When V<sub>Sr</sub> migration in Sr<sub>3</sub>P<sub>6</sub>O<sub>6</sub>N<sub>8</sub> (space group P-3) (ion charge: 2, path: the easiest) is calculated with r2SCAN on a learned potential's paths, the migration barrier is 2.41 eV. When the (110) face of scandium aluminum silicide Sc<sub>2</sub>AlSi<sub>2</sub> (space group P4/mbm) (Sc termination above 2 Al) is calculated with DFT-r2SCAN, the work function is 3.6 eV. We ran DFT-r2SCAN on the (111) face of Heusler Co<sub>2</sub>NbAl (Co termination above Al) and found that its work function is 3.9 eV. When an As antisite on the Se site in CuAl<sub>3</sub>As<sub>2</sub>Se<sub>2</sub> (space group P-4m2) (in the growth limit that most favours this defect) is calculated with r2SCAN with HSE06 band edges, the formation energy with Fermi level at valence band top (charge 0) is 1.09 eV and the formation energy with Fermi level at valence band top (charge -1) is 1.52 eV. We ran DFT-HSE06 on In on Se's site in SrIn2Se4 (space group Fddd) (site 32h at 0.02 0.25 0.59) (remark: further charges may be stable) and found that its transition level above valence band (+3/+1) is 0.76 eV, its transition level below conduction band (+3/+1) is 1.79 eV, its transition level above valence band (+1/0) is 1.93 eV, its transition level below conduction band (+1/0) is 0.62 eV, its transition level above valence band (0/-1) is 2.14 eV and its transition level below conduction band (0/-1) is 0.41 eV. When interstitial Mg in rock-salt MgS (space group Fm-3m) is calculated with DFT-HSE06 (remark: further charges may be stable), the transition level above valence band (+2/+1) is 3.31 eV and the transition level below conduction band (+2/+1) is 0.50 eV. We ran PBE0 on C on O's site next to Ge on Zr's site in monoclinic ZrO2 (space group P21/c) and found that its transition level above valence band (+4/+2) is 2.88 eV and its transition level above valence band (+2/-2) is 3.71 eV. When the (101) facet of NdRh₂Si₂ (space group I4/mmm) (top layer half a layer of Nd, then Rh) is calculated with DFT-r2SCAN, the work function is 2.9 eV. We ran HSE06 on a learned potential's paths on Ca migration by the interstitial mechanism in CaTa2O6 (space group Pnma) (charge: 2, path: the easiest) and found that its migration barrier is 3.86 eV. We ran DFT-r2SCAN on the (001) face of intermetallic MgNiIr (space group Imma) (half a layer of Ni termination above Mg) and found that its work function is 4.1 eV. We ran r2SCAN with HSE06 band edges on Mn at the Sb position in double perovskite Sr<sub>2</sub>YSbO<sub>6</sub> and found that its emission width at 300 K (hole capture at charge -2) is 0.73 eV. When the (010) surface of Na2LiGaAs2 (space group Cmce) (ending in Na over As) is calculated with DFT-r2SCAN, the outer atoms move out from slab middle (Na) is -0.09 Å. When the (01-12) face of Cr<sub>2</sub>(SO<sub>4</sub>)<sub>3</sub> (space group R-3) (O termination above O and O) is calculated with r2SCAN+U, the calculated gap at face is 2.31 eV. When the (010) face of intermetallic ZrAu<sub>3</sub> (space group Pmmn) (2 Au termination above ZrAu and, on the other side, ZrAu termination above 2 Au) is calculated with DFT-r2SCAN, the mean surface energy is 1.50 J/m² and the mean tensile surface stress averaged over directions is 0.7 N/m. We ran r2SCAN+rVV10 on Mn at infinite dilution in intermetallic SrPdBi (space group Pnma) (remark: it replaces Pd; with a chemical potential of -0.45 eV for the replaced atom) and found that its heat of solution from its element is 0.30 eV. When ZrTeSe<sub>4</sub> (space group C2/m) is calculated with r2SCAN+rVV10, the layer electron affinity is 4.73 eV, the layer thickness between outermost nuclei is 3.19 Å, the layer strain when freed is 0.0 %, the layer spacing in the crystal is 6.13 Å and the shortest contact between layers is 3.64 Å. We ran r2SCAN+rVV10 with HSE06 band edges on Li on Mg's site in MgCdSe2 (space group R3m) (remark: further charges may be stable) and found that its transition level above valence band (0/-1) is 0.48 eV and its transition level below conduction band (0/-1) is 1.83 eV. We ran r2SCAN with HSE06 band edges on an interstitial H atom in PoO<sub>2</sub> (space group Fm-3m) and found that its transition level above valence band (+1/-1) is 2.34 eV and its transition level below conduction band (+1/-1) is 0.24 eV. We ran DFT-r2SCAN on the (100) face of magnesium titanium nitride MgTiN<sub>2</sub> (space group I4<sub>1</sub>/amd) (MgTiN<sub>2</sub> termination above MgTiN<sub>2</sub>, from the bulk band edges) and found that its ionization energy is 4.1 eV. We ran r2SCAN+rVV10 on a random solid solution of Pb<sub>0.733</sub>Ag<sub>0.267</sub>Se (space group Fm-3m) and found that its mixing energy is 45.8 meV/atom, its interaction parameter is 0.468 eV per shared site, its net spin moment is 0.00 μB/atom, its density is 8.17 g/cm³ and its volume above Vegard's law is 0.1 %. We ran r2SCAN+rVV10 on the (101) face of C<sub>5</sub>H<sub>6</sub>N<sub>3</sub>NaO<sub>7</sub> (space group P2<sub>1</sub>/m) (Na termination above H<sub>2</sub>N) and found that its tensile surface stress averaged over directions is -0.1 N/m. We ran DFT-r2SCAN on the (0001) face of titanium chromium aluminum carbide TiCr<sub>2</sub>AlC<sub>2</sub> (space group P6<sub>3</sub>/mmc) (Cr termination above C) and found that its work function is 4.6 eV. We ran DFT-r2SCAN on the (101) face of AgCu<sub>2</sub>PS<sub>4</sub> (space group I-42m) (half a layer of Ag termination above S) and found that its tensile surface stress averaged over directions is -0.6 N/m. When the vanadium tungsten oxide V<sub>5</sub>W<sub>3</sub>O<sub>20</sub> (space group P1) is calculated with r2SCAN+U, the formation energy is -2.3 eV per atom. When the complex formed by La at the Al position and C at the Al position in alpha-Al<sub>2</sub>O<sub>3</sub> is calculated with DFT-HSE06 (remark: C_Al–La_Al(-5) can rearrange into a lower defect; C_Al–La_Al(-5) has rearranged away from the named sites; the host may rearrange around C_Al–La_Al(-5); C_Al–La_Al(-5) may not be converged; shallow levels aren't counted), the lowest stable charge is -5 e. When a neutral Ir vacancy in scandium vanadium iridium boride Sc<sub>2</sub>VIr<sub>5</sub>B<sub>2</sub> (space group P4/mbm) (Ir-rich chemical potential, lattice site 2c, frac. coords. [0, 0.5, 0.5]) is calculated with DFT-r2SCAN, the unrelaxed formation energy is 2.26 eV and the change of net moment is 0.0 μB. We ran DFT-HSE06 on the (311) face of titanium vanadium oxide TiV<sub>2</sub>O<sub>4</sub> (space group Fd-3m) (half a layer of V termination above 4 O, from the bulk band edges) and found that its electron affinity is 2.1 eV. We ran DFT-HSE06 on the (101) face of indium tin telluride In<sub>2</sub>SnTe (space group I-42d) (half a layer of In termination above Te, from the bulk band edges) and found that its ionization energy is 4.8 eV. We ran DFT-r2SCAN on the (10-1) face of intermetallic Au<sub>2</sub>InGa (space group P2<sub>1</sub>/m) (half a layer of Ga termination above Au) and found that its surface energy is 0.8 J/m². When the (001) face of Bi<sub>3</sub>SeS<sub>3</sub> (space group P2<sub>1</sub>/m) (SeS termination above 2 Bi) is calculated with r2SCAN+rVV10, the surface energy is 0.4 J/m². We ran DFT-r2SCAN on the (001) face of barium iridium oxide BaIrO<sub>2</sub> (space group Cmcm) (half a layer of Ir termination above BaO<sub>2</sub>) and found that its work function is 3.7 eV. When the (001) face of orthorhombic Sr<sub>2</sub>SiO<sub>4</sub> (Sr termination above 2 O) is calculated with DFT-r2SCAN, the surface energy is 0.8 J/m².